DFT results

With PET-OMAD-S+D3(BJ) (machine-learned potential), we obtain for magnesium mercury zinc telluride (MgHg$_{2}$Zn$_{3}$Te$_{6}$) [P3m1, no. 156] (-2.4% uniaxial strain along [0001]) (remark: without LO-TO splitting) a highest optical phonon frequency at Γ of 293 cm^-1.

With DFT-PBEsol, we obtain for In3NbTe2 [I4/mmm] a ρ of 7.074 g/cm³, a mean nearest-neighbour (NN) spacing of 2.894 Å, a unit-cell edge length a of 3.928 Å, a c-axis length of 21.08 Å and a mean bond length between the Nb site and its 6 nearest neighbours of 2.804 Å.

Calculations on GaAl$_{3}$AsSb$_{3}$ [P3m1, no. 156] with r2SCAN+SOC yield a volume of 28 Å3/atom.

With PBE0@PBE, we obtain for perovskite KMgF$_{3}$ [Pm-3m, no. 221] a theoretical VBM–CBM gap of 10.3 eV.